Simulation summary

With r2SCAN+rVV10, we obtain for the potassium silver iridium chloride K2AgIrCl6 (R-3) an average volume of potassium atoms by Bader partitioning of 21.1 Å³, an average volume of silver atoms by Bader partitioning of 18.2 Å³, an average volume of iridium atoms by Bader partitioning of 15.0 Å³ and an average volume of chlorine atoms by Bader partitioning of 27.5 Å³.
With DFT-r2SCAN, we obtain for Sr2ZnB2O6 (C2/m) an average volume of strontium atoms by Bader partitioning of 15.7 Å³, an average volume of zinc atoms by Bader partitioning of 8.8 Å³, an average volume of boron atoms by Bader partitioning of 1.6 Å³ and an average volume of oxygen atoms by Bader partitioning of 13.7 Å³.